[HSE06 at r2SCAN's lattice] zinc-blende GaAs (F-43m), Be on Ga's site next to a vacancy of As, charge +2, C3v symmetry, local vibrational mode: the highest of 2, 2-fold degenerate: vibrational wavenumber in the harmonic approximation using a cell with 64 sites and a single k point = 583 1/cm
[RPBE at r2SCAN's lattice] wurtzite AlN, Al-site Ge neighboring a N self-interstitial, charge -2, Cs symmetry, local vibrational mode: the 2nd highest of 2 (remark: may lie within the host's longitudinal optical band): harmonic wavenumber ν̃ = 929 1/cm
[rev-vdW-DF2] dried amorphous SiO2, with strained, exposed Si and 1.4 free OH per nm², band of the bend of OH bonded to Si (one mode per cell) at the reacting site before the step O-H* + SiMe3(NMe2) → O-SiMe3* + HNMe2, 1.5 nm² cell (remark: such values missed their lab check in r2SCAN+rVV10; one small patch, and a learned potential made the glass): band position (harmonic approximation) = 835 1/cm
[PBEsol at r2SCAN's lattice] 4H-CSi, Si-site Ga neighboring a Si-on-C antisite defect, 4H polytype, charge 0, Cs symmetry, local vibrational mode: the 2nd highest of 2, in a phonon gap (remark: its lab check passed, but had no case like this): harmonic wavenumber ν̃ = 638 1/cm
[PBEsol] clean (110) surface of tungsten, band of the antisymmetric W-O stretch of O bonded to Mo and two W (one mode per cell) at the reacting site before the step MoO2Cl* → MoO2* + Cl* (earlier: MoO2Cl2 dissociates at its bond to Cl), computational cell 1.1 nm² in area (remark: such values missed their lab check in r2SCAN+rVV10; other bonds also changed, which the equation doesn't show): band position (harmonic approximation) = 326 1/cm
[RPBE at r2SCAN's lattice] CuAu-I ordered InGaAs2 (P-4m2), S on As's site next to interstitial H, In and Ga in alternate (001) planes (the real alloy is mostly random), charge 0, Cs symmetry, local vibrational mode: the 3rd highest of 5, a bend or wag of H across its bond to Ga: vibrational wavenumber in the harmonic approximation using a cell with 64 sites and a single k point = 670 1/cm
[PBEsol] amorphous InGaZnO4 surface model (OH coverage = 6.9 nm⁻²), band of the O-H stretch of hydrogen-bonded OH bonded to Ga and In (one mode per cell) at the reacting site before the step O-AlCl2* + H2O → O-AlCl(OH)* + HCl (earlier: AlCl3 monomer binds at O-H and loses Cl as HCl), computational cell 1.2 nm² in area (remark: such values missed their lab check in r2SCAN+rVV10; one small patch, and a learned potential made the glass): band position (harmonic approximation) = 3121 1/cm
[r2SCAN+rVV10] bare Al(111), band of the antisymmetric Mo-F stretch of F bonded to Al and Mo (mixed with the motion of the slab's own bonds; 2 modes per cell) at the reacting site after the step MoF6 → MoF5* + F*, 1.1 nm² cell (remark: such values missed their lab check in r2SCAN+rVV10; the product may have lower forms; less sure, as it couples to atoms that were held): intensity-weighted mean harmonic frequency = 347 1/cm
[PBEsol at r2SCAN's lattice] α-GaN, Ga-site Mn neighboring Ga-site Si, charge 0, Cs symmetry, local vibrational mode: the 2nd highest of 8 (remark: may lie within the host's longitudinal optical band): harmonic wavenumber ν̃ = 754 1/cm
[PBEsol] Ru(0001) covered by a quarter monolayer of hcp-hollow O in a (2×2) structure, band of the Mo-O stretch of O bonded to Mo and Ru (one mode per cell) at the reacting site after the step MoO2Cl2 → MoO2Cl* + Cl*, computational cell 1.0 nm² in area (remark: such values missed their lab check in r2SCAN+rVV10; the product may have lower forms): band position (harmonic approximation) = 779 1/cm
[PBEsol at r2SCAN's lattice] zinc-blende SeZn, Zn-site Li neighboring a vacancy on the Zn sublattice, charge -1, Cs symmetry, local vibrational mode: the 2nd highest of 2: vibrational wavenumber in the harmonic approximation using a cell with 64 sites and a single k point = 351 1/cm
[PBEsol] β-Si3N4(0001) with 6.0 NH2 and 6.0 NH per nm², band of the twist of NH2 bonded to Hf and Si (mixed with the rock of NH2 bonded to Hf and Si; the lower in wavenumber of 2 such; one mode per cell) at the reacting site before the step N-HfCl2(NH2)* + NH3 → N-HfCl(NH2)2* + HCl (earlier: HfCl4 binds at N-H and loses Cl as HCl, then NH3 replaces the grafted group's Cl with NH2, releasing HCl), 1.5 nm² cell (remark: such values missed their lab check in r2SCAN+rVV10): band position (harmonic approximation) = 924 1/cm
[r2SCAN+rVV10] hydroxylated (001) surface of monoclinic HfO2 with 7.6 bridging OH groups per nm², band of the bend of OH bonded to two Hf (the 3rd highest in wavenumber of 5 such; 3 modes per cell) at the reacting site before the step O-H* + HfCl4 → O-HfCl3* + HCl, computational cell 1.1 nm² in area (remark: such values missed their lab check in r2SCAN+rVV10; less sure, as it couples to atoms that were held): intensity-weighted mean harmonic frequency = 630 1/cm
[HSE06 at r2SCAN's lattice] zinc-blende GaP (F-43m), Ga-site Cd neighboring Ga-site Si, charge 0, Cs symmetry, local vibrational mode: the 2nd highest of 3: vibrational wavenumber in the harmonic approximation using a cell with 64 sites and a single k point = 469 1/cm
[HSE06 at r2SCAN's lattice] zinc-blende AlAs (F-43m), vacancy on the Al sublattice neighboring H at an interstitial site, charge 0, C3v symmetry, local vibrational mode: the highest of 2, mainly a stretch of As-H (remark: the ground state's spin is unsure): vibrational wavenumber in the harmonic approximation using a cell with 64 sites and a single k point = 2187 1/cm
[PBEsol] Si(100)-2×1 saturated with one NH2 and one H per dimer (NH2 groups aligned on one side of the row), band of the Hf-N stretch of N bonded to two C and Hf (mixed with the rock of CH3 bonded to C; rock of CH3 bonded to N; the higher in wavenumber of 2 such; 2 modes per cell) at the reacting site after the step N-H* + Hf(NEtMe)4 → N-Hf(NEtMe)3* + HNEtMe, computational cell 1.2 nm² in area (remark: the product may have lower forms): intensity-weighted mean harmonic frequency = 545 1/cm